Task: estimate the r²SCAN+rVV10 result for triclinic AuSeO4 (space group #2) (300 K).
Answer: median speed (heat carriers along the best direction) 1.5 km/s and median lifetime (heat carriers along the best direction) 4.5 ps

Task: estimate the r2SCAN meta-GGA result for PbB5O7F3 (space group Cmc21) (at 300 K).
Answer: median speed (heat carriers along the worst direction) 1.6 km/s

Q: What does r2SCAN meta-GGA give for monoclinic RbZn(HSeO3)2Br (space group #13) (300 K)?
A: The median speed (heat carriers along the best direction) is 1.4 km/s and the median lifetime (heat carriers along the best direction) is 6.1 ps.

Q: What does r²SCAN+U give for β-VO(SO4) (space group Pnma) (at 300 K)?
A: The median speed (heat carriers along the worst direction) is 2.7 km/s and the median lifetime (heat carriers along the worst direction) is 9.1 ps.

Task: estimate the r²SCAN+rVV10 result for trigonal SiH (space group #164) (300 K).
Answer: median speed (heat carriers along the worst direction) 1.8 km/s and median lifetime (heat carriers along the worst direction) 5.3 ps

Q: What does r²SCAN+U give for BaFeSi4O10 (space group P21212) (at 300 K)?
A: The median speed (heat carriers along the worst direction) is 1.6 km/s.

Q: What does r2SCAN meta-GGA give for rhombohedral ZrNb(PO4)3 (space group #161) (300 K)?
A: The median speed (heat carriers) is 2.4 km/s.

Task: estimate the r²SCAN+rVV10 result for triclinic AuSO4 (space group #2) (300 K).
Answer: median speed (heat carriers along the worst direction) 0.84 km/s and median lifetime (heat carriers along the worst direction) 9.6 ps